trigonal CdSnSb2 (11-20) surface (P3m1), 6.9 Å thick layer | PET-OMat-S (machine-learned potential) | surface energy σ: 0.3 J/m^2